According to GGA-PBEsol, Nb2Ti3Ir (space group R-3m, No. 166) has a second-order elastic constant C33 of 308.9 GPa, a second-order elastic constant C44 of 76.95 GPa, a VRH Poisson's ratio of 0.324, a longitudinal wave velocity of the polycrystalline aggregate of 5.603 km s⁻¹, a S-wave velocity of the polycrystalline material of 2.861 km s⁻¹ and a Debye temperature from elastic constants of 375.5 K.
At the PET-OMat-S (machine-learned potential) level, BaSO4 (space group I41/amd) shows a lowest ω_opt(Γ) (< 0 if imaginary) of 69.02 cm^-1.
According to r²SCAN, Mo2IrRh (space group I4/mmm, No. 139) has a unit-cell edge length a of 3.878 Å, a lattice parameter c of 7.774 Å, a D_calc of 13.83 g/cm³ and an average nearest-neighbor distance of 2.742 Å.
At the HSE level, ScRhH6 (space group R-3m, No. 166) (remark: doubtful: it includes the strain energy of another functional's geometry) shows an E_form of -0.34 eV atom⁻¹.
According to vdW-DF2, NaAuC2 (space group C2/m, No. 12) has a V/N of 19.3 Å³/atom.
At the r²SCAN level, GaAl2N2P (space group Cm, No. 8) shows a V/N of 13.4 Å³/atom.
According to PET-OMAD-S (machine-learned potential), Li2Al2Se3Te (space group C2, No. 5) has an E_form of -0.95 eV atom⁻¹.
According to HSE, Hf4Zr (space group I4/m) has a lowest ω_opt(Γ) (< 0 if imaginary) of 81.69 cm^-1.
According to GGA-PBEsol, YZr2Rh2Pt (space group I4/mmm, No. 139) has a mean density of states in a window of roughly ±0.4 eV centred on EF of 0.785 states/eV per atom and a frequency of the highest optical mode at Γ in the computed cell of 203.2 cm^-1.
At the HSE level, ZrIrLiAl (space group F-43m) shows a bulk modulus B of 149 GPa.
According to r²SCAN, Tl2SbBi (space group I-42d) has a V/N of 39.3 Å³/atom.
At the optB88-vdW level, NiAs-type IrSn (+1% biaxial strain in the (11-20) plane) shows a mean density of states in a window of roughly ±0.2 eV centred on EF of 0.392 states/eV per atom, a Fermi-surface average of vF of 7.720 10⁵ m/s, a ΔE vs. the undeformed cell of 2.225 meV/atom and an average in-plane stress (tensile positive) of 1.799 GPa.
According to HSE, HfTi2Au (space group P4/mmm, No. 123) has a theoretical VBM–CBM gap of 0.00 eV.
At the PBEsol+SOC level, ScFe (space group Pm-3m, No. 221) shows a magnetic moment per atom of 0.36 μ_B/atom.
At the SevenNet-l3i5 (machine-learned potential) level, Na2MgZrS4 (space group P2/m, No. 10) shows a lowest ω_opt(Γ) (< 0 if imaginary) of 61.67 cm^-1.
According to GGA-PBEsol, Mo2Ru3Al2Rh (space group Amm2, No. 38) has a V/N of 14.0 Å³/atom.
At the EAM (force field) level, Mo4W5 (space group P-3m1, No. 164) (+3% shear strain between [1-100] and [0001]) shows a ΔE vs. the undeformed cell of 6.496 meV/atom and a shear stress component of 4.367 GPa.
According to GGA-PBEsol, Zn6HgSe3Te4 (space group R3m, No. 160) (on the lattice of Cd6HgSe3Te4) has a lowest ω_opt(Γ) (< 0 if imaginary) of 19.60 cm^-1.
According to r²SCAN, HfNi5Al4 (space group P4/mmm, No. 123) has an E_form of -0.61 eV atom⁻¹.
At the GGA-PBEsol level, ZnIn2S2Se2 (space group C2, No. 5) shows a theoretical VBM–CBM gap of 1.08 eV.
According to r²SCAN, In3GaP3As (space group Pm, No. 6) (-0.75% biaxial strain in the (001) plane) has a ΔE vs. the undeformed cell of 1.221 meV/atom and an average in-plane stress (tensile positive) of -1.053 GPa.
At the SevenNet-l3i5 (machine-learned potential) level, Ti4ZrN4 (space group I4/m, No. 87) (on the lattice of Hf4ZrN4) (remark: without LO-TO splitting) shows a highest optical phonon frequency at Γ of 464 cm^-1.
According to r2SCAN+D3(BJ), CaMgPO4F (space group C2/c, No. 15) has a theoretical VBM–CBM gap of 6.58 eV.
At the r2SCAN+rVV10 level, PbSe2 (space group I4/mcm, No. 140) shows a V/N of 26.6 Å³/atom.